Crystal  Symmetry  System  Method  Remark  Result
hydroxylated β-Ga2O3(010), with 5.8 terminal OH and 5.8 bridging OH per nm²  -  O atom (in C2H6GaO3; bonded to O and Ga, and to Ga of the surface) of the adsorbed product of the step O-GaMe2* + O3 → O-GaMe(OOOMe)* (earlier: GaMe3 binds at O-H and loses Me as CH4), coverage 0.73 per nm²  PBEsol ΔSCF on r2SCAN+rVV10 geometries  its lab check passed, but had no case like this; the product may have lower forms  BE(O 1s) relative to E_vac of the surface prior to adsorption (single-line experimental calibration) 537.37 eV; O 1s chemical shift referenced to the substrate's own O 1s line 1.60 eV
HfSiO4  I41/amd  vacancy of O next to interstitial H, charge -2, C1 symmetry  r2SCAN  -  minimum H-Hf bond distance at the defect in the 96-site cell with one k-point 1.854 Å; total spin moment m_spin 1 Bohr magnetons
germanium  -  substitutional S adjacent to substitutional C, lowest-energy configuration for each charge state  HSE06  -  (+1/0) thermodynamic transition level above the valence band edge 0.24 eV; ∂(ε(+1/0) − E_VBM)/∂P -7 meV/GPa; ∂(E_CBM − ε(+1/0))/∂P 58 meV/GPa
2H-molybdenum ditelluride  -  Sc at the Mo position  r2SCAN+rVV10  -  scandium Bader net charge at a total defect charge of -1 1.52 e; scandium Bader net charge at a total defect charge of -2 1.51 e; scandium Bader net charge at a total defect charge of -3 1.49 e
aqueous reaction of water with the SiO2 model cluster Si(OH)2F-OSiH3 that breaks the Si–O bond  -  no explicit water beyond the model, etchant concentration 1 mol·L⁻¹, secondary associative path (not the lowest found)  ωB97M-V/SMD//B3LYP-D4  this method missed its lab check  ΔG‡(25 °C, largest rise from reactants or any earlier minimum) 127.5 kJ mol⁻¹
CCHCH2CHCCHC on Pt(111)  -  -  r2SCAN+rVV10//rev-vdW-DF2  the same calculation in rev-vdW-DF2 missed its lab check  formation energy (reference species: CH4(g), H2(g)) 7.30 eV
unfunctionalized NiAl(110)  -  ordered monolayer of the thiol C6H6S (R-SH → RS* + ½ H2, R = phenyl)  r2SCAN+rVV10 on rev-vdW-DF2 geometries  not checked against measurements; a small difference, which magnifies errors  energy change per molecule added on taking the packing density from 3.46 to 4.33 per nm² (negative if energy is released) -1.6 eV
m-hafnium oxide  -  O vacancy adjacent to Y at the Hf position, lowest-energy configuration for each charge state  r2SCAN  its two charges lie on unlike sites or axes; not checked against measurements  (+1/0) thermodynamic transition level above the valence band edge 3.08 eV; ∂(ε(+1/0) − E_VBM)/∂P -2 meV/GPa; ∂(E_CBM − ε(+1/0))/∂P 8 meV/GPa
3C-silicon carbide  F-43m, #216  Si-on-C antisite, M_tot = 1 μ_B at q = +1, M_tot = 0 μ_B at q = 0  HISS  such values missed their lab check  Franck–Condon shift d_FC in charge state +1, from the geometry of charge state 0 0.39 eV; dimensionless Huang–Rhys coupling constant S for the defect relaxing in charge state +1 from its charge 0 geometry 5.3; effective harmonic phonon energy of the q = +1 potential energy curve in the +1/0 configuration coordinate diagram 66 meV; Franck–Condon shift d_FC in charge state 0, from the geometry of charge state +1 0.46 eV; dimensionless Huang–Rhys coupling constant S for the defect relaxing in charge state 0 from its charge +1 geometry 5.7; effective harmonic phonon energy of the q = 0 potential energy curve in the +1/0 configuration coordinate diagram 76 meV
amorphous Si3N4 with 4.3 NH2 and 4.3 NH per nm²  -  etch step (*N)3SiF + HF(g) → (*N)2SiF2 + *NH (HF breaking the Si-N back bond), at the Si that starts bonded to F at 1.61, N at 1.74, N at 1.74 and N at 1.75 Å, whose 1.75 Å bond breaks, 1.16 nm² cell  transition-state theory on RPBE//r2SCAN+rVV10  r2SCAN+rVV10 missed its lab check on barriers; a proton is already shared or passed in the adsorbed state; its edge-sharing tetrahedra may be unusually reactive; one patch of a glass that a learned potential made; one site of one small amorphous model; the surface is metastable, as it has a lower form  log₁₀ of the surface reaction rate constant k (s⁻¹) from the adsorbed state at 25 °C -21.6; log₁₀ of the surface reaction rate constant k (s⁻¹) from the adsorbed state at 250 °C -6.7; log₁₀ of the surface reaction rate constant k (s⁻¹) from the adsorbed state at 600 °C 1.2
α-alumina  R-3c, #167  H in an interstitial position adjacent to Hf at the Al position, M_tot = 0 μ_B at q = 0, M_tot = 1 μ_B at q = -1  HISS  from an extrapolated curve; such barriers missed their lab check, and real ones can be far lower  classical activation energy for electron capture at charge 0, from the CC diagram 0.00 eV
α-quartz silica  -  B in an interstitial position, total magnetic moment 1 μB for q = +2 and 0 μB for q = +1, metastable configuration at q = +2  HSE06  one charge is never the lowest (negative U); such barriers missed their lab check, and real ones can be far lower  Marcus electron-capture barrier, q = +2 2.45 eV; classical hole-capture energy barrier from the crossing of the configuration-coordinate curves, initial charge +1 0.07 eV; activation barrier for capture of a hole at charge +1, Marcus model 0.10 eV
unpassivated Si(100) p(2×2) surface with buckled dimers  -  reaction MoO2Cl* → MoO2* + Cl* (further dissociation; following MoO2Cl2 → MoO2Cl* + Cl*; the grafted Mo is bonded to one Si of the surface), surface cell area 1.18 nm²  RPBE//r2SCAN+rVV10  not checked against measurements; its electronic state is in doubt  reaction energy for forming the product at the most favorable site found 0.37 eV
monolayer MoS2 capped with amorphous SiO2  -  O vacancy (charge +2; 1.8 Å into the amorphous SiO2 from the interface; nearest its centre are O at 1.9 Å, O at 2.4 Å and Si at 2.6 Å) in a stack  PBEsol on HSE06+D3(BJ) geometries  atoms' shifts narrowly missed their lab check; one small model of the interface; includes a wider rearrangement of the stack  defect-induced initial-state O 1s core-level shift for one atom 2.8 Å from the defect center 1.74 eV; defect-induced initial-state S 2p core-level shift for one atom 2.9 Å from the defect center 0.79 eV; defect-induced initial-state O 1s core-level shift for one atom 3.0 Å from the defect center 1.23 eV; defect-induced initial-state O 1s core-level shift for one atom 3.2 Å from the defect center 1.49 eV; initial-state ΔBE(Si 2p) due to the defect (single atom, lower ΔBE of 2 site types 3.5 Å from defect center) 1.03 eV; defect-induced Si 2p BE shift without final-state effects (one atom 3.5 Å from the defect center, higher signed value of the 2 site types there) 1.36 eV
monoclinic ZrO2  P21/c  Cl on O's site next to Nb on Zr's site, charge 0, spin 1, on the O site with 3 Zr at a mean 2.09 Å, about C1 symmetry  DD-PBE0 on HSE06 geometries  -  spin population summed over all Cl atoms 0.05 electrons; spin population summed over all Nb atoms 1.42 electrons; spin population summed over all O atoms 0.40 electrons; spin population summed over all Zr atoms 0.13 electrons
amorphous Al2O3 on amorphous InGaZn4O7  -  Al atom (bonded to 4 O at 1.79 to 1.96 Å and 1 S at 2.29 Å; bonded to the added S; 2.2 Å into the amorphous Al2O3 from the interface) at an O vacancy with added S (charge 0; 0.1 Å into the amorphous Al2O3 from the interface) in a stack  HSE06  one small model of the interface; includes a wider rearrangement of the stack  IAO partial charge on Al in the ground state 1.20 e
B1-phase Zn0.67Mg0.33O with Hf occupying 4.17% of the cation sites and 4.17% of the cation sites vacant for charge compensation  -  σ = 0, single SQS configuration, Zn28Mg16Hf2O48  r2SCAN+rVV10  not checked against measurements  a-axis lattice constant 4.252 Å
a-Si2N2O with coverages of 1.7 nm⁻² for NH2, 3.4 nm⁻² for OH and 3.4 nm⁻² for NH  -  etch step (*NH)2(*O)SiF + HF(g) → (*NH)(*O)SiF2 + *NH2 (HF breaking the Si-N back bond), initial-state bond distances at the Si site: 1.59 Å to F, 1.64 Å to O, 1.69 and 1.71 Å to N, with the 1.71 Å bond breaking, surface cell of 1.18 nm²  transition-state theory on HSE06-D3(BJ)//r2SCAN+rVV10  r2SCAN+rVV10 missed its lab check on barriers; a higher saddle may lie on the way; its edge-sharing tetrahedra may be unusually reactive; one patch of a glass that a learned potential made; one site of one small amorphous model; the surface is metastable, as it has a lower form  log₁₀ of the surface reaction rate constant k (s⁻¹) from the adsorbed state at 25 °C -9.9; log₁₀ of the surface reaction rate constant k (s⁻¹) from the adsorbed state at 250 °C -0.3; log₁₀ of the surface reaction rate constant k (s⁻¹) from the adsorbed state at 600 °C 4.9
amorphous In-Ga oxide (In:Ga = 1:5)  -  nearest metal to an H on metal at interstitial H (charge -1)  r2SCAN ΔSCF  not checked against measurements; a learned potential made the glass; some sites include a lasting rearrangement of the glass; most sites probably have a lower form  intersite spread in the chemical shift of the Ga 2p photoelectron binding energy (1σ, restricted to the 29 sites where that atom is Ga) 0.24 eV
amorphous carbon-doped silicon oxide (SiCOH) with a methyl/Si molar ratio of unity (represented by Si22C22O33H66)  -  reaction Si-O + CH3OH → Si-OCH3 + H-O of one molecule with one Si-O bond, for one representative 1.63 Å Si–O bond, attacked Si coordinated by 3 O and 1 C, leaving O by 2 Si, Si–O–Si angle 148°  PBE0-D3(BJ) on r2SCAN+rVV10 geometries  barely checked against measurements; the glass is a bond-switching model; probably about 0.2 eV too low, to judge by coupled cluster on molecules  transition state energy E_TS (referenced to the free gas and pristine glass) 1.56 eV; transition-state energy above the molecule's lowest state beside the bond 1.84 eV
HfHF adsorbed on Hf/N-terminated HfN(100)  -  -  RPBE//rev-vdW-DF2  the same calculation in rev-vdW-DF2 missed its lab check  energy of formation from Hf(s) and HF(g) -1.52 eV
gas-phase oxidative addition of HBr to Pt(CH3)2(CO) to form PtH(CH3)2Br(CO)  -  -  ωB97X-D3(BJ)  a species has a lower, rearranged form  Δ_rS(298 K, 1 bar) -143.9 J/(mol K); ZPE contribution to the enthalpy of reaction 12.6 kJ mol⁻¹
Si0.5Ge0.5(100) surface with every dimer capped by OH at Si and H at Ge, on alternating sides of the row  -  reaction O-H* + Si2Cl6 → O-Si(SiCl3)Cl2* + HCl (first ligand exchange; SiCl3 = trichlorosilyl), surface cell area 1.22 nm²  transition-state theory on ωB97M-V//r2SCAN+rVV10 with a CCSD(T) cluster correction  r2SCAN+rVV10 missed its lab check on barriers; one random arrangement of the alloy  log10 k (s⁻¹) for barrier crossing from the adsorbed state, 300 °C 6.4; log10 k (s⁻¹) for barrier crossing from the adsorbed state, 400 °C 7.2
unfunctionalized TiC(100)  -  ordered monolayer of the amine C12H27N (R-NH2 → RNH2*, R = dodecyl), molecular coverage 3.57 nm⁻², 1 per periodic cell  rev-vdW-DF2  -  N_gauche in the tails 0 per cell; mean molecule–substrate bond count 1 per molecule; adsorbate–surface N–Ti bond length 2.34 Å
reaction of H3PO4 with Si(OH)3–OSi(OH)3 (model compound for SiO2) that cleaves the Si–O linkage in aqueous solution  -  associative path, 1 extra explicit water, 1 M etchant  r2SCAN-D4/SMD//B3LYP-D4  this method missed its lab check  ΔG‡(25 °C, largest rise from reactants or any earlier minimum) 75.6 kJ mol⁻¹; log10 of the Eyring rate constant per bond (s⁻¹) at 25 °C and 1 M etchant -0.4
interstitial Ag in amorphous Zn2SiO4  -  averaged over cells with only the lowest-energy site of each counted  r2SCAN+rVV10 on r2SCAN geometries  not checked against measurements; a learned potential made the glass; inside a band  (+2/+1) thermodynamic transition level above the valence band edge -0.20 eV
the reaction Hf(CH3O)(MeCp)2(CH3)* → Hf(CH3O)(MeCp)(CH3)* + (MeCp)* on Si-terminated HfSi(210) (axes b < c < a)  -  -  RPBE//rev-vdW-DF2  this method puts whole depositions too far uphill  reaction energy with each species adsorbed separately -1.05 eV
gallium nitride  -  Ca at the Ga position adjacent to Be at the Ga position, charge -1, spin 1/2, about C1 symmetry, nucleus: Be with 4 N at 1.79 to 1.81 Å, part of the defect, 1.8 Å from the atom with the most spin  r2SCAN on HSE06 geometries  -  ⁹Be Fermi contact parameter 5.07 MHz; axial hyperfine constant (A∥ − a_iso)/2 of the ⁹Be nucleus -0.91 MHz; beryllium-9 nuclear quadrupole coupling constant (NQCC) 0.33 MHz; site spin magnetisation (Voronoi-cell integration) -0.009 electrons
clean Ta(110)  -  surface Ta atom (bonded to 10 Ta, and to Cl of the adsorbate; 0.1 Å above the adsorbate-free surface's top heavy atom; one of 4 alike) beside reacted SiHCl3 (split into ClSi (on Ta), H (on Ta) and 2 × Cl (on Ta)), adsorption density 0.81 nm⁻²  r2SCAN+rVV10  other products may be lower  minimum bond distance r_min(Ta–Ta) 2.75 Å; d_max(Ta–Ta) 3.42 Å; d(Ta–Cl_ads) 2.56 Å
monoclinic IGZO  P2/m, #10  W at the In position adjacent to Sn at the In position, ordered cation arrangement, In site with 6 O at 2.19 Å average plus In site with 6 O at 2.19 Å average, magnetization 1 μB in charge state +3, 2 μB in charge state +2, metastable geometry in charge state +2  HISS + one-dimensional multiphonon theory with HSE06 coupling  the pair isn't bound at some charges; the carrier changes its orbital on the way; from an extrapolated curve; near or past the s-wave limit, so it only shows fast capture; such values missed their lab check badly, and real capture can be far faster  direct multiphonon electron capture cross-section at 300 K, charge state +3 3.1e-13 cm²
clean Ag(111)  -  ordered monolayer of the carboxylic acid C12H25NO2 (R-COOH → RCOO* + ½ H2, R = 11-aminoundecyl), molecular coverage 4.63 nm⁻², 1 per periodic cell  BEEF-vdW on rev-vdW-DF2 geometries  not checked against measurements  average reaction energy per adsorbate (uncoated surface and gas as reference, negative = favourable) -0.75 eV; bare-surface work function Φ_0 4.65 eV
the reaction Ir(cyclo[C(CHCH3)CHCHCHCH])(CO)2* → Ir(CO)2* + cyclo[C(CHCH3)CHCHCHCH]* on Ir(111)  -  -  harmonic transition-state theory on RPBE//rev-vdW-DF2  an adsorbate's ring lies on the surface, and has nearly left its metal  log10(k_1/s⁻¹), forward step, T = 200 °C 6.1; log10(k_1/s⁻¹), forward step, T = 300 °C 7.3; log10(k_1/s⁻¹), forward step, T = 400 °C 8.2